Computed values

formula, space group, case, functional, remark, result, experiment
Hg3SeTe2, P3m1, "(11-20) surface, 4.5 Å film", PBEsol, -, conduction band minimum below the vacuum level 3.9 eV, -
YInSSe2, No. 160, "2D sheet, 3L", PBE+D3(BJ), doubtful, conduction band minimum below the vacuum level 6.7 eV, -
(001)-oriented rutile titanium(IV) oxide surface, -, film thickness 7.4 Å, LDA, -, calculated E_g 1.4 eV, "bulk TiO2 (rutile, P42/mnm): band gap 3.0 eV (bulk)"
PAsO4, No. 62, "2D sheet, 1L", GLLB-SC, doubtful, hole effective mass (harmonic mean over directions) 5.085 m₀, -